1. β-Si₃N₄(0001) with surface Si-H and NH densities of 6.0 and 6.0 nm⁻², etch step (*N)2(*NH)SiH + HF(g) + NH3(g) → (*N)2(*NH)SiF + H2(g) + NH3(g) (HF replacing H, with NH3 as the proton's relay), periodic slab with a lateral area of 1.50 nm²: r²SCAN+rVV10 r(Si–F) (newly formed bond, product) 1.61 angstrom
2. geminal-silanol-terminated α-quartz SiO₂(0001) (9.7 OH nm⁻²), etch step (*O)2SiF2 + HF(g) + MeOH(g) → (*O)SiF3 + *OH + CH3OH(g) (HF breaking the Si-O back bond, with MeOH as the proton's relay), periodic slab with a lateral area of 1.44 nm²: r²SCAN+rVV10 r(Si–F) (newly formed bond, product) 1.58 angstrom, r(O–H) (newly formed bond, product) 0.97 angstrom
3. Si(100)(2×1)-F, one F atop each dimer atom, etch step F(g) → F (on its neighbour Si), with the surface's Si-Si parted (the first reaction of F• near the Si-Si back bond of (*Ge)(*Si)SiF2; once the site has reacted with 1 F2; Ge in place of one of the site's Si neighbours), lateral cell area of 1.18 nm²: r²SCAN+rVV10 length of the Si–F bond formed in the reaction, in the product geometry 1.65 angstrom